Calculated properties

Calculations on the loss of CO from Fe(CO)₄(PF₃) to give Fe(CO)₃(PF₃) in the gas phase with B2GP-PLYP-D3(BJ)//ωB97X-D3(BJ) (remark: not checked against measurements; the double hybrid and the other functionals disagree; a ground state's spin is unsure; spin-contaminated) yield a bond dissociation energy at 0 K of 3.22 eV. With B2GP-PLYP-D3(BJ)//ωB97X-D3(BJ), we obtain for the gas-phase dissociation Mo(CO)5(NMe3) → Mo(CO)4(NMe3) + CO (remark: not checked against measurements) a bond dissociation energy at 0 K of 1.56 eV. Calculations on the gas-phase dissociation GeCl3(OEt) → GeCl3 + OEt with CCSD(T)//ωB97X-D3(BJ) (remark: not checked against measurements; a structure keeps a stray imaginary mode) yield a bond dissociation energy at 0 K of 3.85 eV. With B2GP-PLYP-D3(BJ)//ωB97X-D3(BJ), we obtain for the gas-phase dissociation ZrH(vinyl)3 → ZrH(vinyl)2 + C2H3 (remark: not checked against measurements) a bond dissociation energy at 0 K of 3.52 eV. With PBE0-D3(BJ)//ωB97X-D3(BJ), we obtain for the gas-phase dissociation ScCl2(NHtBu) → ScCl(NHtBu) + Cl (remark: not checked against measurements) a bond dissociation energy at 0 K of 5.29 eV. Calculations on the gas-phase dissociation GeF4(OH2) → GeF4 + H2O with CCSD(T)//ωB97X-D3(BJ) (remark: not checked against measurements) yield a bond dissociation energy at 0 K of 0.25 eV. Calculations on the gas-phase dissociation P(OH)(OiPr)2 → P(OiPr)2 + OH with B2GP-PLYP-D3(BJ)//ωB97X-D3(BJ) (remark: not checked against measurements) yield a bond dissociation energy at 0 K of 4.37 eV. With ωB97M-V//ωB97X-D3(BJ), we obtain for the gas-phase dissociation Mn(EtCp)(OH) → Mn(EtCp) + OH (remark: not checked against measurements) a bond dissociation energy at 0 K of 4.29 eV. Calculations on the gas-phase dissociation Pt(MeCp)HMe2 → Pt(MeCp)HMe + CH3 with B2GP-PLYP-D3(BJ)//ωB97X-D3(BJ) (remark: not checked against measurements) yield a bond dissociation energy at 0 K of 2.40 eV. With ωB97M-V//ωB97X-D3(BJ), we obtain for the gas-phase dissociation BMe2(Me-amd) → BMe2 + Me-amd (Me-amd: N,N'-dimethylacetamidinato) (remark: not checked against measurements) a bond dissociation energy at 0 K of 5.15 eV. Calculations on dissociation of hexafluoroacetylacetonate from Mg(OH)(hfac) in the gas phase (hfac: hexafluoroacetylacetonato) with ωB97M-V//ωB97X-D3(BJ) (remark: not checked against measurements) yield a bond dissociation energy at 0 K of 5.41 eV. With r2SCAN-D4//ωB97X-D3(BJ), we obtain for the gas-phase dissociation MgCp(SiH3) → MgCp + SiH3 (remark: not checked against measurements) a bond dissociation energy at 0 K of 2.43 eV.